Computed values

Zr3AlC (Pm-3m) was studied in r²SCAN+rVV10, where its formation enthalpy equals -0.6 eV/atom.